Simulation summary

Formula  Space group  System  Theory  Remark  Result
ordered Zr0.75Ti0.25Te2  C2/m  neutral vacancy on the Te sublattice (V_Te) (site 3 of 4), 24-atom cell  r2SCAN+SOC  -  DOS within ~0.4 eV of E_F 0.481 states/eV per atom
TaTiFe intermetallic  Imma  -  PBEsol  -  DOS within ~0.4 eV of E_F 0.967 states/eV per atom; spin polarization near the Fermi level 1.12 %; shear modulus (VRH average) 80.88 GPa; Young's modulus (Voigt–Reuss–Hill average) 213.9 GPa; largest on-site spin moment 0.605 Bohr magnetons; polycrystalline Poisson's ratio ν (Hill average) 0.322
Mg2AuIn intermetallic  P4/mmm  neutral vacancy on the Mg sublattice (V_Mg), 32-atom cell  SOGGA  -  DOS within ~0.4 eV of E_F 0.346 states/eV per atom
Ca2 Cl2 Cu1 O2(100) surface  I4/mmm  3.8 Å film  r2SCAN  -  surface energy γ 0.7 J/m²
V4PdS8  I-4m2  neutral O interstitial, 26-atom cell  HSE06  -  DOS within ~0.4 eV of E_F 0.174 states/eV per atom; spin polarization near the Fermi level 52.82 %; total magnetic moment per cell 8.272 Bohr magnetons; largest on-site spin moment 1.582 Bohr magnetons
Au1 In1 La3 Mg2 Pt2  Amm2  neutral antisite Mg on the In sublattice (Mg_In), 36-atom cell  HSE06  -  DOS within ~0.4 eV of E_F 0.574 states/eV per atom
1T-NbTe2  P-3m1  2D sheet, 1 layer  r2SCAN+D3(BJ)  -  work function 4.7 eV
CoPtNiAl3 intermetallic  P4/mmm  substitutional Pd on the Ni site (Pd_Ni), 1 in 8  r2SCAN  -  DOS within ~0.4 eV of E_F 0.414 states/eV per atom
Mg3Y2Lu2Co2 intermetallic  P2/m  -  optB88-vdW  doubtful: it includes the strain energy of another functional's geometry  ΔH_mix relative to Mg3Y4Co2 (P2/m) and Mg3Lu4Co2 (P2/m) 9.343 meV atom⁻¹
MgZn6Ga2 intermetallic  Immm  (010) slab, 14.9 Å film  r2SCAN+D3(BJ)  -  work function 4.4 eV
copper nickel phosphide (CuNiP)  F-43m  substitutional Zn on the Ni site (Zn_Ni), 1 in 8  mBEEF  -  DOS within ~0.4 eV of E_F 0.546 states/eV per atom
NbV4Mn5 intermetallic  P4/mmm  (110) slab, 8.1 Å film  r2SCAN  doubtful  DOS within ~0.2 eV of E_F 0.582 states/eV per atom; spin polarization near the Fermi level -14.11 %; largest on-site spin moment 3.222 Bohr magnetons